Simulation summary

| Compound | Symmetry | Functional | Remark | Volume [Å³/atom] |
|---|---|---|---|---|
| BaCdCu2Zn | I-4m2 | GGA-PBEsol | doubtful: it relaxed to a cell whose proportions differ from the given one's by over 8% | 20.8 |